ruthenium (10-15) surface with adsorbed Al(CH$_{3}$), periodic surface cell of 1.35 square nanometres by rev-vdW-DF2 (remark: not checked against measurements) → mean formation energy per adsorbate (0.7 per nm², against Al(s), CH4(g) and H2(g)) -1.69 eV, mean formation energy per adsorbate (3.0 per nm², against Al(s), CH4(g) and H2(g)) -1.58 eV, mean formation energy per adsorbate (4.4 per nm², against Al(s), CH4(g) and H2(g)) -1.54 eV, mean formation energy per adsorbate (8.9 per nm², against Al(s), CH4(g) and H2(g)) -1.21 eV, mean formation energy per adsorbate (11.8 per nm², against Al(s), CH4(g) and H2(g)) -0.88 eV
Al/Cu(111) adlayer system with atomic Al, periodic surface cell of 0.9 square nanometres by r2SCAN+rVV10//rev-vdW-DF2 (remark: not checked against measurements; lies above a mixture of thinner and denser layers in rev-vdW-DF2) → mean formation energy per adsorbate (4.4 per nm², against Al(s)) -0.08 eV, mean formation energy per adsorbate (6.7 per nm², against Al(s)) -0.24 eV, mean formation energy per adsorbate (8.9 per nm², against Al(s)) -0.27 eV, mean formation energy per adsorbate (11.1 per nm², against Al(s)) -0.38 eV
adlayer of EtCp on Rh(111), periodic surface cell of 1.01 square nanometres by RPBE//rev-vdW-DF2 (remark: not checked against measurements) → mean formation energy per adsorbate (1.0 per nm², against CH4(g) and H2(g)) 7.28 eV, mean formation energy per adsorbate (2.0 per nm², against CH4(g) and H2(g)) 7.38 eV, mean formation energy per adsorbate (3.0 per nm², against CH4(g) and H2(g)) 7.93 eV
F/Ni(111) adlayer system with atomic F, periodic surface cell of 0.85 square nanometres by optB88-vdW//rev-vdW-DF2 (remark: not checked against measurements) → mean formation energy per adsorbate (16.5 per nm², against F2(g)) -2.40 eV, mean formation energy per adsorbate (18.9 per nm², against F2(g)) -2.25 eV
Ni* on Ni/Si-terminated NiSi(111), periodic surface cell of 1.16 square nanometres by rev-vdW-DF2 (remark: not checked against measurements; the surface itself rearranges; at best metastable in rev-vdW-DF2; lies above a mixture of thinner and denser layers in rev-vdW-DF2; may be far too high, as forms that rebuild the surface were set aside) → mean formation energy per adsorbate (15.5 per nm², against Ni(s)) -0.02 eV
an adlayer of IrCp on Si-terminated IrSi(011) (axes b < a < c), 1.57 nm² cell by r2SCAN+rVV10//rev-vdW-DF2 (remark: not checked against measurements; a forced packing, past saturation) → mean formation energy per adsorbate (5.1 per nm², against Ir(s), CH4(g) and H2(g)) 6.72 eV
an adlayer of atomic H on Si-terminated tetragonal WSi2(112), 1.24 nm² cell by rev-vdW-DF2 (remark: not checked against measurements) → mean formation energy per adsorbate (0.8 per nm², against H2(g)) -0.57 eV, mean formation energy per adsorbate (2.4 per nm², against H2(g)) -0.54 eV, mean formation energy per adsorbate (4.8 per nm², against H2(g)) -0.46 eV, mean formation energy per adsorbate (7.2 per nm², against H2(g)) -0.42 eV, mean formation energy per adsorbate (9.6 per nm², against H2(g)) -0.41 eV, mean formation energy per adsorbate (12.1 per nm², against H2(g)) -0.28 eV
adlayer of atomic Si on Si-terminated HfSi(210) (axes b < c < a), periodic surface cell of 1.07 square nanometres by rev-vdW-DF2 (remark: not checked against measurements; lies above a mixture of thinner and denser layers in rev-vdW-DF2) → mean formation energy per adsorbate (3.7 per nm², against SiH4(g) and H2(g)) -0.20 eV, mean formation energy per adsorbate (5.6 per nm², against SiH4(g) and H2(g)) -0.18 eV, mean formation energy per adsorbate (7.5 per nm², against SiH4(g) and H2(g)) -0.20 eV, mean formation energy per adsorbate (9.4 per nm², against SiH4(g) and H2(g)) -0.24 eV, mean formation energy per adsorbate (11.2 per nm², against SiH4(g) and H2(g)) -0.25 eV, mean formation energy per adsorbate (13.1 per nm², against SiH4(g) and H2(g)) -0.27 eV
Si-terminated Mo$_{5}$Si$_{3}$(110) with additional Si adatoms on top, periodic surface cell of 1.01 square nanometres by optB88-vdW//rev-vdW-DF2 (remark: not checked against measurements) → mean formation energy per adsorbate (17.9 per nm², against SiH4(g) and H2(g)) 0.06 eV
overlayer of CN on the N-terminated (10-11) surface of ε-TaN, periodic surface cell of 1.12 square nanometres by r2SCAN+rVV10//rev-vdW-DF2 (remark: not checked against measurements) → mean formation energy per adsorbate (10.7 per nm², against CH4(g), NH3(g) and H2(g)) 2.60 eV
adsorbed layer of H atoms on Co/Si-terminated CoSi$_{2}$(110), periodic surface cell of 1.21 square nanometres by r2SCAN+rVV10//rev-vdW-DF2 (remark: not checked against measurements; lies above a mixture of thinner and denser layers in rev-vdW-DF2) → mean formation energy per adsorbate (2.5 per nm², against H2(g)) -0.39 eV
layer of C(ads) on Si-terminated C49-TiSi$_{2}$(021) (axis convention a < c < b), periodic surface cell of 1.36 square nanometres by rev-vdW-DF2 (remark: not checked against measurements; lies above a mixture of thinner and denser layers in rev-vdW-DF2) → mean formation energy per adsorbate (4.4 per nm², against CH4(g) and H2(g)) 1.50 eV
Cp-covered Al/Ni-terminated NiAl(110), periodic surface cell of 1.64 square nanometres by RPBE//rev-vdW-DF2 (remark: not checked against measurements) → mean formation energy per adsorbate (5.5 per nm², against CH4(g) and H2(g)) 8.21 eV
CHC/θ-CuAl$_{2}$(001), Al-terminated surface, periodic surface cell of 1.46 square nanometres by rev-vdW-DF2 (remark: not checked against measurements) → mean formation energy per adsorbate (0.7 per nm², against CH4(g) and H2(g)) 3.32 eV
an adlayer of atomic N on Al-terminated D023-ZrAl3(110), 1.47 nm² cell by RPBE//rev-vdW-DF2 (remark: not checked against measurements; the surface itself rearranges; lies above a mixture of thinner and denser layers in rev-vdW-DF2) → mean formation energy per adsorbate (4.1 per nm², against N2(g)) -0.76 eV, mean formation energy per adsorbate (6.1 per nm², against N2(g)) -0.68 eV
an adlayer of atomic P on Al/Ir-terminated IrAl(110), 1.02 nm² cell by RPBE//rev-vdW-DF2 (remark: not checked against measurements) → mean formation energy per adsorbate (1.0 per nm², against PH3(g) and H2(g)) -1.02 eV, mean formation energy per adsorbate (3.9 per nm², against PH3(g) and H2(g)) -0.85 eV, mean formation energy per adsorbate (5.9 per nm², against PH3(g) and H2(g)) -0.76 eV, mean formation energy per adsorbate (7.8 per nm², against PH3(g) and H2(g)) -0.60 eV, mean formation energy per adsorbate (9.8 per nm², against PH3(g) and H2(g)) -0.51 eV, mean formation energy per adsorbate (11.7 per nm², against PH3(g) and H2(g)) -0.42 eV
NH$_{2}$-covered Al-terminated Al$_{3}$Ta(110), periodic surface cell of 1.4 square nanometres by rev-vdW-DF2 (remark: not checked against measurements; the surface itself rearranges; at best metastable in rev-vdW-DF2; may be far too high, as forms that rebuild the surface were set aside) → mean formation energy per adsorbate (15.8 per nm², against NH3(g) and H2(g)) -0.29 eV
an adlayer of CH3O on Si-terminated Mo3Si(110), 1.35 nm² cell by optB88-vdW//rev-vdW-DF2 (remark: not checked against measurements; the surface itself rearranges) → mean formation energy per adsorbate (11.8 per nm², against CH4(g), H2O(g) and H2(g)) 0.63 eV
molybdenum (110) surface with adsorbed SiH, periodic surface cell of 1.12 square nanometres by rev-vdW-DF2 (remark: the surface itself rearranges) → mean formation energy per adsorbate (15.2 per nm², against SiH4(g) and H2(g)) -0.90 eV
adlayer of atomic Si on Si-terminated ZrSi2(021) (axes c < a < b), periodic surface cell of 0.92 square nanometres by rev-vdW-DF2 (remark: not checked against measurements; lies above a mixture of thinner and denser layers in rev-vdW-DF2) → mean formation energy per adsorbate (4.4 per nm², against SiH4(g) and H2(g)) -0.37 eV, mean formation energy per adsorbate (7.6 per nm², against SiH4(g) and H2(g)) -0.35 eV, mean formation energy per adsorbate (8.7 per nm², against SiH4(g) and H2(g)) -0.30 eV, mean formation energy per adsorbate (13.1 per nm², against SiH4(g) and H2(g)) -0.22 eV
N(CH$_{3}$)$_{2}$-covered Si-terminated NiSi$_{2}$(111), periodic surface cell of 1.15 square nanometres by RPBE//rev-vdW-DF2 (remark: not checked against measurements) → mean formation energy per adsorbate (0.9 per nm², against CH4(g), NH3(g) and H2(g)) 1.89 eV, mean formation energy per adsorbate (1.7 per nm², against CH4(g), NH3(g) and H2(g)) 1.88 eV, mean formation energy per adsorbate (2.6 per nm², against CH4(g), NH3(g) and H2(g)) 1.90 eV, mean formation energy per adsorbate (3.5 per nm², against CH4(g), NH3(g) and H2(g)) 2.01 eV, mean formation energy per adsorbate (4.3 per nm², against CH4(g), NH3(g) and H2(g)) 2.23 eV, mean formation energy per adsorbate (5.2 per nm², against CH4(g), NH3(g) and H2(g)) 2.57 eV
C adatoms on the Al-terminated (110) surface of γ-TiAl, periodic surface cell of 1.37 square nanometres by RPBE//rev-vdW-DF2 (remark: not checked against measurements; the surface itself rearranges; at best metastable in rev-vdW-DF2; lies above a mixture of thinner and denser layers in rev-vdW-DF2) → mean formation energy per adsorbate (8.8 per nm², against CH4(g) and H2(g)) 1.77 eV
adlayer of Me-amd on Al/Sc-terminated Al$_{3}$Sc(111), 2.03 nm² cell, Me-amd: N,N'-dimethylacetamidinate by rev-vdW-DF2 (remark: not checked against measurements; a forced packing, past saturation) → mean formation energy per adsorbate (4.4 per nm², against CH4(g), NH3(g) and H2(g)) 3.94 eV
layer of adsorbed NH$_{2}$ on Mo/Si-terminated tetragonal MoSi$_{2}$(110), periodic surface cell of 1.25 square nanometres by r2SCAN+rVV10//rev-vdW-DF2 (remark: not checked against measurements; the surface itself rearranges) → mean formation energy per adsorbate (11.2 per nm², against NH3(g) and H2(g)) -0.37 eV, mean formation energy per adsorbate (12.8 per nm², against NH3(g) and H2(g)) -0.28 eV, mean formation energy per adsorbate (14.4 per nm², against NH3(g) and H2(g)) -0.06 eV
adsorbed layer of titanium atoms on the Si termination of TiSi(210) (lattice constants a > c > b), periodic surface cell of 0.97 square nanometres by RPBE//rev-vdW-DF2 (remark: not checked against measurements; lies above a mixture of thinner and denser layers in rev-vdW-DF2; the program warned about an electronic state) → mean formation energy per adsorbate (6.2 per nm², against Ti(s)) 0.65 eV, mean formation energy per adsorbate (8.2 per nm², against Ti(s)) 0.47 eV, mean formation energy per adsorbate (10.3 per nm², against Ti(s)) 0.39 eV, mean formation energy per adsorbate (12.3 per nm², against Ti(s)) 0.29 eV
tungsten (110) surface with adsorbed CH$_{3}$C, periodic surface cell of 1.14 square nanometres by optB88-vdW//rev-vdW-DF2 (remark: the surface itself rearranges; at best metastable in rev-vdW-DF2; a forced packing, past saturation) → mean formation energy per adsorbate (12.3 per nm², against CH4(g) and H2(g)) 2.03 eV
adlayer of acac on Sc/Si-terminated ScSi(010) (axes c < a < b), 1.16 nm² cell, acac: acetylacetonate by rev-vdW-DF2 (remark: not checked against measurements) → mean formation energy per adsorbate (0.9 per nm², against CH4(g), H2O(g) and H2(g)) 2.17 eV, mean formation energy per adsorbate (2.6 per nm², against CH4(g), H2O(g) and H2(g)) 2.05 eV, mean formation energy per adsorbate (3.4 per nm², against CH4(g), H2O(g) and H2(g)) 2.21 eV
an adlayer of atomic Pt on Pt(111), 1.29 nm² cell by RPBE//rev-vdW-DF2 (remark: not checked against measurements; lies above a mixture of thinner and denser layers in rev-vdW-DF2) → mean formation energy per adsorbate (2.3 per nm², against Pt(s)) 0.71 eV, mean formation energy per adsorbate (4.7 per nm², against Pt(s)) 0.56 eV, mean formation energy per adsorbate (7.0 per nm², against Pt(s)) 0.41 eV, mean formation energy per adsorbate (9.3 per nm², against Pt(s)) 0.29 eV, mean formation energy per adsorbate (11.7 per nm², against Pt(s)) 0.19 eV
Si-terminated TaSi$_{2}$(10-12) with an adlayer of O atoms, periodic surface cell of 1.53 square nanometres by RPBE//rev-vdW-DF2 (remark: not checked against measurements; the surface itself rearranges; may be far too high, as forms that rebuild the surface were set aside) → mean formation energy per adsorbate (19.6 per nm², against O2(g)) -3.16 eV
Al-terminated Al$_{3}$Ti(110) with an adlayer of C atoms, periodic surface cell of 1.4 square nanometres by RPBE//rev-vdW-DF2 (remark: not checked against measurements; the surface itself rearranges; may be far too high, as forms that rebuild the surface were set aside) → mean formation energy per adsorbate (11.4 per nm², against CH4(g) and H2(g)) 2.16 eV
an adlayer of atomic P on Al-terminated RuAl(100), 1.07 nm² cell by r2SCAN+rVV10//rev-vdW-DF2 (remark: not checked against measurements) → mean formation energy per adsorbate (0.9 per nm², against PH3(g) and H2(g)) -1.30 eV, mean formation energy per adsorbate (3.7 per nm², against PH3(g) and H2(g)) -1.10 eV, mean formation energy per adsorbate (5.6 per nm², against PH3(g) and H2(g)) -0.82 eV, mean formation energy per adsorbate (9.3 per nm², against PH3(g) and H2(g)) -0.59 eV, mean formation energy per adsorbate (11.2 per nm², against PH3(g) and H2(g)) -0.52 eV, mean formation energy per adsorbate (13.0 per nm², against PH3(g) and H2(g)) -0.49 eV
adlayer of IrCp on Ir(211), periodic surface cell of 1.09 square nanometres by rev-vdW-DF2 (remark: not checked against measurements) → mean formation energy per adsorbate (0.9 per nm², against Ir(s), CH4(g) and H2(g)) 3.78 eV, mean formation energy per adsorbate (1.8 per nm², against Ir(s), CH4(g) and H2(g)) 3.86 eV, mean formation energy per adsorbate (2.7 per nm², against Ir(s), CH4(g) and H2(g)) 4.07 eV, mean formation energy per adsorbate (3.7 per nm², against Ir(s), CH4(g) and H2(g)) 4.62 eV